Calculated properties

According to optB86b-vdW, Y2Co4SiGeAs2 (Amm2, no. 38) (remark: doubtful: it includes the strain energy of another functional's geometry) has a ΔE_mix vs. I4mm YCo2SiAs and I4mm YCo2GeAs of -0.057 meV per atom.